ordered Hf0.5Zr0.5C (No. 123), (110) slab, 9.4 Å film by r²SCAN → work function 3.98 eV
rock salt NbC, (001) slab, 6.7 Å film by PBEsol → work function 3.62 eV [experimental value: NbC (Fm-3m): work function = 3.8 eV]
LiCoAs (No. 129), (001) slab, 18.2 Å film by LDA → work function 3.14 eV
CuAu3 (Pm-3m), (111) surface, 9.2 Å film by PBE+D3 → work function 4.97 eV
C49 ZrSi2, (001) slab, 9.2 Å film by r²SCAN → work function 4.37 eV [experimental value: ZrSi2 (Cmcm): work function = 3.95 eV]
NiCu6 (No. 12), (100) slab, 4.1 Å film by r²SCAN → work function 4.70 eV
CoNiSi4 (No. 123), (101) slab, 9.3 Å film by PBE → work function 5.01 eV
eta-Hf3N2 (No. 166), (11-20) slab, 6.4 Å film by PBEsol → work function 3.25 eV
TiPdGe (No. 189), (10-10) slab, 15.1 Å film by vdW-DF-cx → work function 4.34 eV
NiHI (No. 194), (11-20) slab, 4.4 Å film by PBE → work function 5.12 eV
CrNbS2Se2 (No. 10), 2D slab, 2 layers by rev-vdW-DF2 → work function 5.49 eV
Ta2TiC3 (No. 71), (010) slab, 8.9 Å film by BLYP → work function 3.35 eV